We ran DFT (r2SCAN) on rhombohedral CoNiSi4(0001) surface (R-3m) (outermost layer Si, subsurface Ni) and found that its vacuum work function is 4.85 eV. We ran DFT (r2SCAN) on cubic manganese mononitride(100) surface (F-43m) (outermost layer Mn, subsurface N) and found that its vacuum work function is 3.29 eV. When cubic AlFe4Sc(100) surface (F-43m) (outermost layer Sc, subsurface 2 Fe) is calculated with DFT (r2SCAN), the vacuum work function is 3.25 eV. We ran DFT (r2SCAN) on tetragonal PdPt2(101) surface (I4/mmm) (outermost layer Pd, subsurface Pt) and found that its vacuum work function is 4.97 eV. When monoclinic C4RhSc3(110) surface (C2/m) (outermost layer C, subsurface Sc, C and Rh) is calculated with DFT (r2SCAN), the vacuum work function is 3.53 eV. When the (0001) surface of YbPdSn (P-62m) (ending in Pd2Sn3 over Yb3Pd) is calculated with DFT (r2SCAN), the vacuum work function is 4.61 eV. When tetragonal Bi2Pd4Sb2Zr3(001) surface (I-42m) (outermost layer a half layer of ZrBi2, subsurface 2 Pd) is calculated with DFT (r2SCAN), the vacuum work function is 4.02 eV. When the (111) surface of Sc6Ru7Al16 (Fm-3m) (ending in 3 Sc over 3 Al) is calculated with DFT (r2SCAN), the vacuum work function is 2.99 eV. We ran DFT (r2SCAN) on MnP-type tungsten phosphide(100) surface (Pnma) (outermost layer P, subsurface W) and found that its vacuum work function is 5.34 eV. We ran DFT (r2SCAN) on rhombohedral O21Ru6Sr7(01-12) surface (R3) (outermost layer O (out of SrO2), subsurface Ru) and found that its vacuum work function is 4.30 eV. We ran DFT (r2SCAN) on tetragonal tetrapalladium sulfide(001) surface (P-421c) (outermost layer S, subsurface 2 Pd) and found that its vacuum work function is 5.28 eV. We ran DFT (r2SCAN) on orthorhombic GePd2Y(010) surface (Pnma) (outermost layer Pd, subsurface Pd) and found that its vacuum work function is 4.12 eV.